DFT results

When Heusler Fe2TiSn is calculated with PBE, the magnetic moment is 0.00 Bohr magnetons per atom.

We ran PBEsol on La3Y3FePb2 (P-62m) and found that its mean atomic volume is 29.2 Å3/atom.

We ran r2SCAN on EuAl2S4 (Cccm) and found that its mean atomic volume is 23.1 Å3/atom.

When Na2AuSb (Cmcm) is calculated with r2SCAN, the theoretical band gap E_g is 0.53 eV.

We ran r2SCAN on Li10Cu2BN5 (C2/m) and found that its magnetic moment is 0.00 Bohr magnetons per atom.

When Fe12GaN4 (Im-3) is calculated with r2SCAN, the density is 7.12 g/cm^3, the energy above the lowest-energy combination of other phases is 128 meV atom⁻¹, the E_coh is 4.61 eV/atom and the DOS at the Fermi level is 0.40 per eV per atom.

We ran r2SCAN+rVV10 on LiAlP2S6 (P312) and found that its magnetic moment is 0.00 Bohr magnetons per atom.

When RbRuF6 (R-3) is calculated with r2SCAN+rVV10, the density is 4.19 g/cm^3 and the E_coh is 4.02 eV/atom.

When Gd6BSb2 (P-62m) is calculated with PBE, the maximum local magnetic moment is 7.35 Bohr magnetons, the magnetization is 2.27 T, the magnitude of the spin polarisation P at the Fermi energy is 46 % and the energy of the lowest non-ferromagnetic order relative to the ferromagnetic state is 37 meV per magnetic atom.

When double perovskite La2MnTiO6 is calculated with r2SCAN, the maximum local magnetic moment is 4.09 Bohr magnetons, the magnetization is 0.00 T and the energy of the lowest non-ferromagnetic order relative to the ferromagnetic state is -9 meV per magnetic atom.

When TlSe (Fm-3m) is calculated with r2SCAN+rVV10, the magnetic moment is 0.00 Bohr magnetons per atom.

When CaPd3Ge2 (P6/mmm) is calculated with r2SCAN, the magnetic moment is 0.00 Bohr magnetons per atom.

We ran r2SCAN+U on MnFeGeO4 (Cmc21) and found that its theoretical band gap E_g is 1.20 eV.

When TlHgBr3 (Pnma) is calculated with r2SCAN+rVV10, the formation enthalpy is -0.72 eV/atom.

We ran r2SCAN+rVV10 on Ba2CuTa3O10 (P4/mmm) and found that its bulk modulus K is 152 GPa.

When Fe4AlSi5 (Pmma) is calculated with r2SCAN+rVV10, the formation enthalpy is -0.28 eV/atom.

We ran r2SCAN+rVV10 on TaI3Br (P-1) and found that its density is 6.10 g/cm^3, its energy above the lowest-energy combination of other phases is 11 meV atom⁻¹ and its E_coh is 3.50 eV/atom.

We ran r2SCAN+U on CdFeF5 (C2/c) and found that its formation enthalpy is -2.55 eV/atom.

We ran r2SCAN+rVV10 on Mn2TiO6 (P1) and found that its formation enthalpy is -2.47 eV/atom.

We ran r2SCAN on Na4Ti3O8 (F222) and found that its magnetic moment is 0.00 Bohr magnetons per atom.

We ran r2SCAN on YAu2Si2 (I4/mmm) and found that its rigidity modulus is 48.8 GPa and its elastic modulus (E) is 130 GPa.

When Na3Ru2P2 (I4/mmm) is calculated with r2SCAN, the bulk modulus K is 33 GPa.

We ran PBEsol+DMFT at 600 K with a fixed double counting, paramagnetic on CaNiAsH (P4/nmm) and found that its charge gap of the paramagnetic DMFT solution is 0.0 eV, its correlation-induced mass enhancement calculated with DMFT is 1.2, its coefficient of the T-linear electronic heat capacity per formula unit in DMFT is 4.8 mJ/(mol K²), its largest unscreened (instantaneous) local moment along one axis within DMFT is 1.00 Bohr magnetons and its max. long-lived local moment m_z (DMFT, PM phase) is 0.1 Bohr magnetons.

When Mn5SbTe8 (R-3m) is calculated with r2SCAN+rVV10, the mean atomic volume is 26.7 Å3/atom.